Calculations on Zn7S2Se2Te3 [R3m] with DFT-HSE06 yield a V/N of 24.7 Å³/atom.
Experimentally, HgGa2Se4 (defect chalcopyrite, I-4) has a band gap of 1.95 eV (298 K). With evGW0@r2SCAN, we obtain for mercury gallium selenide (HgGa2Se4) [P-42m, #111] a calculated band gap of 1.70 eV.
With DFT-PBEsol, we obtain for NbVCl6 [I4/mmm, #139] (remark: not the ground state) a theoretical density of 2.741 g cm⁻³, a mean nearest-neighbor separation of 2.370 Å, a unit-cell parameter a of 6.740 Å, a cell parameter along the c axis of 9.510 Å and a mean bond length between the Cl site and its 2 nearest neighbours of 2.381 Å.
With DFT-r2SCAN, we obtain for Ag2CuZn [C2/m, #12] a min. optical phonon freq. at Γ (imag. as negative) of 84.23 cm-1.
Calculations on Ti4Zr [I4/m, #87] with HISS yield a N(E) within ~0.2 eV of E_F of 0.824 states/eV per atom.
Calculations on MnZn12 [Im-3, #204] with SevenNet-l3i5 (machine-learned potential) yield an incompressibility of 68 GPa.
Calculations on Be5CdTe6 [P31m, #157] with PET-OMat-S (machine-learned potential) yield an enthalpy of formation of -0.37 eV/atom.
With HISS, we obtain for ScAgCuIn [F-43m, #216] a min. optical phonon freq. at Γ (imag. as negative) of 106.5 cm-1.
Calculations on SnCuS2 [Pmna, #53] with DFT-HSE06 yield a calculated band gap of 0.00 eV.
With DFT-PBEsol, we obtain for MgLaNi2P2 [P-3m1, #164] an elastic stiffness constant C33 of 138.5 GPa, an elastic stiffness constant C44 of 70.25 GPa, a free-carrier plasma energy averaged over all directions of 3.955 eV, an in-plane Drude plasma frequency of 3.850 eV, an intraband plasma energy for polarisation parallel to the c axis of 4.157 eV and a ρ × λ (directional average) of 14.84 10⁻¹⁶ Ω m².
As measured, unstrained ZnIn2Se4 (phase not stated) has a band gap of 1.82 eV (one of three discrepant reported values). With DFT (LDA), we obtain for zinc indium selenide (ZnIn2Se4) [P-42m, #111] (under biaxial strain of -2% in the (001) plane) a calculated band gap of 0.94 eV.
Calculations on SnGe4SSe4 [R3m] (-3% uniaxial strain along [0001]) with SG4 (remark: doubtful: it relaxed to a cell whose proportions differ from the given one's by over 8%) yield an energy relative to the unstrained structure of 3.039 meV/atom and an applied uniaxial stress (σ > 0 for tension) of -1.506 GPa.
Calculations on W3Fe [Cmmm] with DFT-HSE06 yield a calculated band gap of 0.00 eV.
Calculations on Fe2AuC [C2/m, #12] with r2SCAN+rVV10 yield a N(E) within ~0.4 eV of E_F of 0.569 states/eV per atom, a spin polarization around the Fermi energy of -61.10 % and a maximum spin magnetic moment on a single atom of 1.915 Bohr magnetons.
Calculations on K3Nb2BiO9 [P-3m1, #164] with DFT-PBEsol (remark: without LO-TO splitting) yield a highest optical phonon frequency at Γ of 840 cm-1.
Calculations on Zr2Cd [I4/mmm, #139] with LDA+SOC yield a N(E) within ~0.2 eV of E_F of 0.910 states/eV per atom and a Fermi velocity averaged over the Fermi surface of 3.215 10⁵ m/s.
Calculations on SnPt2S2Te4 [C2/m, #12] with DFT (LDA) yield a N(E) within ~0.4 eV of E_F of 0.296 states/eV per atom.
Calculations on In2SeS [Cm, #8] with RPA@r2SCAN yield an enthalpy of formation of -0.66 eV/atom.
Calculations on LiLuC [F-43m, #216] (in the unit cell of LiScC) with DFT-HSE06 yield a calculated smallest valence-to-conduction band gap at the same k-point of 1.411 eV.
Calculations on TaTiGeSi3 [C2] with PBEsol+DMFT yield a calculated band gap of 0.00 eV.
With rVV10, we obtain for vanadium ditelluride (VTe2) [P-3m1, #164] a net spin moment of 0.41 μ_B/atom.
Calculations on Ca4BiSe2I [I4/mmm, #139] with DFT-HSE06 yield an enthalpy of formation of -1.68 eV/atom.
With optB86b-vdW, we obtain for CdAt2 [P42/nmc] (remark: without LO-TO splitting) a highest optical phonon frequency at Γ of 150 cm-1.
With BEEF-vdW, we obtain for Sr2Cd3O5 [Cmmm, #65] a V/N of 17.0 Å³/atom.
Calculations on SiGe5P6 [Cm, #8] with rMS-RPBEl (remark: doubtful: it includes the strain energy of another functional's geometry) yield an enthalpy of formation of -0.01 eV/atom.
Calculations on CsBeSb [P-6m2, #187] with DFT-r2SCAN yield a V/N of 32.3 Å³/atom.
With WC, we obtain for Nb2PtAl3 [Cmmm, #65] (under biaxial strain of +2% in the (001) plane) a N(E) within ~0.2 eV of E_F of 0.441 states/eV per atom.
With DFT (LDA), we obtain for LiAlTe2 [I4/mcm] a V/N of 25.3 Å³/atom.
With DFT-PBEsol, we obtain for nickel disilicide (NiSi2) [Fm-3m, #225] (under biaxial strain of +2.4% in the (111) plane) an in-plane ρλ product of 11.23 10⁻¹⁶ Ω m², a c-axis resistivity–mean free path product of 14.07 10⁻¹⁶ Ω m², an energy relative to the unstrained structure of 12.17 meV/atom and an average in-plane stress (σ_xx + σ_yy)/2 (tensile > 0) of 6.207 GPa.
With DFT-PBEsol, we obtain for BaTaNbO6 [Cm] (+0.75% uniaxial strain along [001]) (remark: without LO-TO splitting) a highest optical phonon frequency at Γ of 833 cm-1.
With DFT-HSE06, we obtain for SrAu2MgGe [Imm2, #44] an enthalpy of formation of -0.55 eV/atom.
Calculations on Ga2Si2S3O3 [P1] with DFT-PBEsol yield a min. optical phonon freq. at Γ (imag. as negative) of 87.10 cm-1, a mean electronic dielectric constant ε_∞ of 5.917 and an orientationally averaged refractive index in the long-wavelength limit of 2.432.